Calculated properties

Task: estimate the r2SCAN+rVV10 result for a shorted MIM capacitor with a wurtzite Al0.67Sc0.33N(0001) dielectric and Al(111) electrodes (12 cation planes thick, ordered alloy with zigzag chains of the rarer cation, fcc Al strained to fit the film, abrupt single-domain model) (remark: not checked against measurements).
Answer: minor principal strain imposed on the electrode to fit the film (positive in tension) 0.0 % and maximum principal strain of the electrode matched to the film (tensile positive) 0.5 %

Task: estimate the r2SCAN+rVV10 result for a shorted capacitor of wurtzite AlN (0001) between V(110) electrodes (8 cation planes thick, bcc V strained to fit the film, abrupt single-domain model) (remark: not checked against measurements).
Answer: minor principal strain imposed on the electrode to fit the film (positive in tension) -4.9 % and maximum principal strain of the electrode matched to the film (tensile positive) 1.4 %